amorphous InGaZnO4 of low density (4.75 g/cm³), Ga atom (bonded to 4 O; 3.55 Å from the defect) at interstitial H (charge -1; as H on metal; nearest metals Ga at 1.5 Å, Ga at 3.6 Å, Ga at 3.6 Å and Zn at 3.9 Å)
functional: r2SCAN
remark: such values missed their lab check; a learned potential made the glass; usually not the lowest form at this charge
⁷¹Ga quadrupolar coupling constant C_Q: 21.1 MHz
asymmetry η_Q of the quadrupole coupling tensor: 0.68